First-principles data

| crystal | space group | system | theory | remark | result | measured |
|---|---|---|---|---|---|---|
| Co3Au | Pmmn, no. 59 | - | r2SCAN meta-GGA | - | density 12.36 g/cm³; energy above competing phases 135 meV/atom; cohesive energy 4.27 eV/atom; states at Fermi level 0.62 per eV per atom | - |
| La7B | P2_1/c, no. 14 | - | r2SCAN meta-GGA | - | volume 33.7 Å³/atom | - |
| Ba2MoN2 | P-1 | - | r2SCAN+rVV10 | - | net magnetic moment 0.00 μB/atom | - |
| V4O5 | I4/m, no. 87 | - | HSE06 hybrid DFT | - | net magnetic moment 0.00 μB/atom | - |
| Ca2SiO4 | P4/mmm, no. 123 | - | r2SCAN meta-GGA | - | formation energy -3.14 eV/atom | Ca2SiO4 (β, P21/c): formation enthalpy -538 kcal/mol, or -3.333 eV/atom (single crystal, 298 K) |
| Cs10Pt3Ge4 | I-42m | - | HSE06 hybrid DFT | - | calculated band gap 1.53 eV | - |
| W4S9 | R3m, no. 160 | - | r2SCAN+D4 | - | density 6.20 g/cm³; energy above competing phases 118 meV/atom | - |
| tetragonal PdBi2 | - | - | r2SCAN meta-GGA | - | net magnetic moment 0.00 μB/atom | - |
| AgMgCdInTe4 | I-4 | - | HSE06 hybrid DFT | - | calculated band gap 1.56 eV | - |
| OsO3 | P2_1/c, no. 14 | - | r2SCAN+rVV10 | - | volume 11.1 Å³/atom | - |
| LaTbO3 | Pnma, no. 62 | non-spin-polarized | r2SCAN+U | 4f levels left out | calculated least direct gap 4.92 eV | - |
| Th3SbAs3 | P2_13, no. 198 | - | HSE06 hybrid DFT | - | calculated least direct gap 0.39 eV; calculated band gap with spin-orbit coupling 0.33 eV | - |
| HfMoO4 | I4_1/a, no. 88 | - | r2SCAN+U | - | net magnetic moment 0.33 μB/atom | - |
| Fe3Ge | I4/mmm, no. 139 | (100) surface plane | r2SCAN+rVV10 | - | work function 4.57 eV | - |
| Nb2Cr4C3 | P2_1/m, no. 11 | - | r2SCAN meta-GGA | - | volume 11.7 Å³/atom | - |
| Co7Ni2Al | P4/mmm, no. 123 | - | r2SCAN meta-GGA | - | volume 11.1 Å³/atom | - |
| NiFe2SiO6 | P-1, no. 2 | - | r2SCAN+U | - | calculated band gap 2.45 eV | - |
| CuCrO2 | R-3m, no. 166 | - | r2SCAN+U+rVV10 | - | net magnetic moment 0.00 μB/atom | - |
| Pb2Ta2O7 | Cmc2_1, no. 36 | (010) surface plane | r2SCAN meta-GGA | - | ionization energy 6.68 eV | - |
| S | P3221 | - | rev-vdW-DF2 | - | net magnetic moment 0.00 μB/atom | - |
| Ta2WO7 | P21/c | - | r2SCAN+rVV10 | - | density 9.46 g/cm³; energy above competing phases 19 meV/atom; cohesive energy 7.32 eV/atom | - |
| Mn5TaW2O12 | P1, no. 1 | - | r2SCAN+U | - | density 7.52 g/cm³ | - |
| YCo2Al2B | P4/mmm | - | r2SCAN meta-GGA | the magnetic order is undecided | net magnetic moment 0.21 μB/atom | - |
| VCo3Pd2 | C2/m | (131) surface | DFT (PBEsol) | - | surface energy 2.00 J/m2 | - |